Within PBEsol, MnTi2O4 in Fd-3m (+3% uniaxial strain along [001]) is found to have a V/N of 10.9 A^3/atom.